Formula  Space group  Method  Result
ZnAg5Ca6  Cmmm, No. 65  DFT-r2SCAN  reflectivity at 450 nm 47 %; reflectivity at 550 nm 60 %; reflectivity at 633 nm 62 %; reflectivity at 650 nm 61 %
CrWV  Cmcm, No. 63  DFT-r2SCAN  elastic tensor component C44 89.2 GPa; elastic tensor component C55 152 GPa; elastic tensor component C66 92.2 GPa
NaSnS2  R-3m  DFT-r2SCAN  ρλ figure of merit along the worst transport axis 40.2 ×10⁻¹⁶ Ω m²
In2AgRh2Mg5  P4/mbm, No. 127  DFT-r2SCAN  In quadrupolar coupling magnitude 344 MHz; highest-frequency In NQR line 57.1 MHz
AlNi6Co  P4/mmm, No. 123  DFT-r2SCAN  Co 3d PDOS at EF (states/eV/Co atom) 0.91; Ni 3d PDOS at EF (states/eV/Ni atom) 0.63; Al 3p PDOS at EF (states/eV/Al atom) 0.19
Ga6La  P4/nbm, No. 125  DFT-r2SCAN  ρλ figure of merit along the worst transport axis 50.0 ×10⁻¹⁶ Ω m²
LiCsBr2  P4/nmm, No. 129  r²SCAN+rVV10  Pugh ratio (K/G) 2.41; speed of sound (longitudinal) 2.71 km s⁻¹; shear-wave speed cs 1.40 km s⁻¹; mean sound speed 1.57 km s⁻¹; Debye temperature TD 146 K; minimum lattice contribution to the thermal conductivity 0.30 W/m-K
RhRu2V  P4/mmm, No. 123  DFT-r2SCAN  modulus of rigidity 153 GPa; tensile modulus 392 GPa; transverse contraction ratio 0.28; density 11 g/cm3; bulk modulus 295 GPa; universal anisotropy factor AU 0.87
La3Rh4Bi2Sb2  P-3m1  DFT-r2SCAN  unscreened Drude plasma frequency ħω_p 2.91 eV; smallest principal value of unscreened ħω_p 1.71 eV; lowest-energy plasmon 12.69 eV; fraction of incident sunlight absorbed by an opaque specimen 48 %; daylight transmission at 10 nm thickness 25 %; spectral width of the hyperbolic regime 0.00 eV
AuNiSb2  P-3m1, No. 164  DFT-r2SCAN  mean atomic volume 20 Å³/atom
Ir4NbY2Si3  P-4m2, No. 115  DFT-r2SCAN  mean atomic volume 17 Å³/atom
C14H28CoN2O16P4  P-1  r²SCAN+rVV10 shifted to the HSE06 gap  direct absorption onset at α = 1 μm⁻¹ 7.37 eV; calculated offset of the absorption onset above the band gap 2.38 eV; direct absorption onset at α = 10 μm⁻¹ 7.57 eV; optical absorption coefficient for vertical transitions at a wavelength of 589 nm 0.00 per μm; ideal solar cell efficiency for a 0.5 μm thick absorber with direct absorption only 0.0 %
NiCo4Zr  F-43m, No. 216  DFT-r2SCAN  unscreened Drude plasma frequency ħω_p 3.44 eV; lowest-energy plasmon 10.13 eV; plasmonic quality factor −ε1/ε2 at 633 nm 0.08; fraction of incident sunlight absorbed by an opaque specimen 36 %; daylight transmission at 10 nm thickness 19 %; interband ε2 averaged over 800–2500 nm 56
CoMn2P3O12  P-1, No. 2  r²SCAN+U shifted to the HSE06 gap  refractive index for 589 nm light polarised at an angle of 4° to the b-axis 2.12; refractive index at 589 nm for light polarized at 3° to a 2.15; refractive index approximately perpendicular to (001) at a wavelength of 589 nm 2.58
In3Pt2Ca3  P-62m, No. 189  DFT-r2SCAN  Im ε_inter at ħω = 3 eV 8.9; Im ε_inter at ħω = 5 eV 4.4
TiTaN  Pnma  DFT-r2SCAN  reflectivity at 450 nm 50 %; reflectivity at 550 nm 53 %; reflectivity at 633 nm 54 %; reflectivity at 650 nm 54 %